Calculations on TiO₂ (anatase, 16 f.u.) with Gd on 1 of the Ti sites and F on 1 of the O sites (lowest arrangement found, stress-free, space group Pm, the ideal anatase cell's axes a ≤ b) with PBEsol on r2SCAN+rVV10 geometries (remark: this method missed its lab check; functionals give different space groups) yield a high-frequency dielectric constant along a of 6.30, a clamped-ion permittivity along the b axis of 6.48 and a high-frequency dielectric constant along c of 5.94.
With PBEsol on r2SCAN+rVV10 geometries, we obtain for perovskite GdScO3 ((110) film at -2% biaxial strain, space group Pnma, pseudocubic axes a ≤ b) (remark: this method missed its lab check) a high-frequency dielectric constant along a of 4.95, a clamped-ion permittivity along the b axis of 4.95 and a high-frequency dielectric constant along c of 4.67.
With PBEsol on r2SCAN+rVV10 geometries, we obtain for perovskite-type KTaO₃ ((111) film at -2% biaxial strain, space group R-3m, pseudocubic axes a ≤ b ≤ c) (remark: this method missed its lab check) a high-frequency dielectric constant along a of 5.42, a clamped-ion permittivity along the b axis of 5.42 and a high-frequency dielectric constant along c of 5.42.
With DFT (LDA), we obtain for Ruddlesden-Popper Ba3Hf2O7 ((001) film at -2% biaxial strain, space group Ccce, the ideal Ruddlesden-Popper cell's axes a ≤ b) (remark: the same calculation in PBEsol on the r2SCAN+rVV10 structure missed its lab check) a high-frequency dielectric constant along a of 4.56, a clamped-ion permittivity along the b axis of 4.56 and a high-frequency dielectric constant along c of 4.60.
Calculations on perovskite BaTiO₃:Bi,Sc (1 Bi_Ba + 1 Sc_Ti per 8 f.u.) (one quasi-random cell, stress-free, space group R3m, pseudocubic axes a ≤ b ≤ c) with PBEsol on r2SCAN+rVV10 geometries (remark: this method missed its lab check) yield a high-frequency dielectric constant along a of 5.79, a clamped-ion permittivity along the b axis of 5.79 and a high-frequency dielectric constant along c of 5.79.
Calculations on BaZrO₃ (perovskite, 8 f.u.) with H interstitial (×2) and Ba vacancy (×1) defects (lowest arrangement found, stress-free, space group Pmm2, pseudocubic axes a ≤ b ≤ c) with DFT-PBEsol (remark: the same calculation in PBEsol on the r2SCAN+rVV10 structure missed its lab check) yield a high-frequency dielectric constant along a of 4.80, a clamped-ion permittivity along the b axis of 4.82 and a high-frequency dielectric constant along c of 4.59.
With DFT (LDA), we obtain for B1 MgO in which 1 Mg atoms are replaced by Sc and 1 more by Li, in 16 formula units (lowest arrangement found, stress-free, space group I4/mmm, pseudocubic axes a ≤ b ≤ c) (remark: the same calculation in PBEsol on the r2SCAN+rVV10 structure missed its lab check) a high-frequency dielectric constant along a of 3.25, a clamped-ion permittivity along the b axis of 3.25 and a high-frequency dielectric constant along c of 3.26.
Calculations on a rutile cell of 16 TiO₂ formula units in which 1 Sc and 1 Sb occupy Ti sites (lowest arrangement found, stress-free, space group Fmmm, the ideal rutile cell's axes a ≤ b) with DFT (LDA) (remark: the same calculation in PBEsol on the r2SCAN+rVV10 structure missed its lab check) yield a high-frequency dielectric constant along a of 6.90, a clamped-ion permittivity along the b axis of 6.90 and a high-frequency dielectric constant along c of 8.16.
Calculations on perovskite BaTiO3 with 1 Zn for Ti and 2 Nb for Ti in 8 formula units (lowest arrangement found, stress-free, space group Cm, pseudocubic axes a ≤ b ≤ c) with DFT-PBEsol (remark: the same calculation in PBEsol on the r2SCAN+rVV10 structure missed its lab check) yield a high-frequency dielectric constant along a of 5.73, a clamped-ion permittivity along the b axis of 5.66 and a high-frequency dielectric constant along c of 5.66.
Calculations on perovskite BaZrO₃:Ta,N (1 Ta_Zr + 1 N_O per 8 f.u.) (lowest arrangement found, stress-free, space group P4, pseudocubic axes a ≤ b ≤ c) with DFT (LDA) (remark: the same calculation in PBEsol on the r2SCAN+rVV10 structure missed its lab check) yield a high-frequency dielectric constant along a of 5.06, a clamped-ion permittivity along the b axis of 5.06 and a high-frequency dielectric constant along c of 5.29.
With DFT-PBEsol, we obtain for perovskite SrHfO3 with 1 Ce for Hf in 8 formula units (stress-free, space group P-1, pseudocubic axes a ≤ b ≤ c) (remark: the same calculation in PBEsol on the r2SCAN+rVV10 structure missed its lab check) a high-frequency dielectric constant along a of 4.53, a clamped-ion permittivity along the b axis of 4.57 and a high-frequency dielectric constant along c of 4.57.
Calculations on a (001) superlattice of perovskite CaTiO3 and CaHfO3 (1 and 1 cation planes in turn, stress-free, space group P21, pseudocubic axes a ≤ b) with DFT-PBEsol (remark: the same calculation in PBEsol on the r2SCAN+rVV10 structure missed its lab check) yield a high-frequency dielectric constant along a of 5.03, a clamped-ion permittivity along the b axis of 5.08 and a high-frequency dielectric constant along c of 5.15.
With DFT-PBEsol, we obtain for perovskite-phase SrHfO₃ with C occupying 1 of the Hf sites in 8 formula units (stress-free, space group P1, pseudocubic axes a ≤ b ≤ c) (remark: the same calculation in PBEsol on the r2SCAN+rVV10 structure missed its lab check) a high-frequency dielectric constant along a of 4.18, a clamped-ion permittivity along the b axis of 4.19 and a high-frequency dielectric constant along c of 4.23.
Calculations on perovskite-phase CaTiO₃ with Cd occupying 1 of the Ca sites in 8 formula units (stress-free, space group Pm, pseudocubic axes a ≤ b ≤ c) with DFT-PBEsol (remark: the same calculation in PBEsol on the r2SCAN+rVV10 structure missed its lab check) yield a high-frequency dielectric constant along a of 6.33, a clamped-ion permittivity along the b axis of 6.32 and a high-frequency dielectric constant along c of 6.14.
Calculations on perovskite SrTiO3 with 6 Ca for Sr and 6 Hf for Ti in 8 formula units (one quasi-random cell, stress-free, space group P1, pseudocubic axes a ≤ b ≤ c) with PBEsol on r2SCAN+rVV10 geometries (remark: this method missed its lab check) yield a high-frequency dielectric constant along a of 4.74, a clamped-ion permittivity along the b axis of 4.79 and a high-frequency dielectric constant along c of 4.69.
With DFT (LDA), we obtain for a (110) superlattice of perovskite BaTiO3 and BaSnO3 (1 and 1 cation planes in turn, stress-free, space group P4mm, pseudocubic axes a ≤ b) (remark: the same calculation in PBEsol on the r2SCAN+rVV10 structure missed its lab check) a high-frequency dielectric constant along a of 5.20, a clamped-ion permittivity along the b axis of 5.20 and a high-frequency dielectric constant along c of 5.02.
With PBEsol on r2SCAN+rVV10 geometries, we obtain for perovskite SrHfO₃ with 1 Bi_Sr and 1 Na_Sr substitutions in 8 formula units (lowest arrangement found, stress-free, space group P1, pseudocubic axes a ≤ b ≤ c) (remark: this method missed its lab check; functionals give different space groups) a high-frequency dielectric constant along a of 4.65, a clamped-ion permittivity along the b axis of 4.59 and a high-frequency dielectric constant along c of 4.58.
With DFT-PBEsol, we obtain for the Ca₅Ti₄O₁₃ member of the Ruddlesden-Popper homologous series (stress-free, space group Cmc21, the ideal Ruddlesden-Popper cell's axes a ≤ b) (remark: the same calculation in PBEsol on the r2SCAN+rVV10 structure missed its lab check) a high-frequency dielectric constant along a of 5.83, a clamped-ion permittivity along the b axis of 5.83 and a high-frequency dielectric constant along c of 5.64.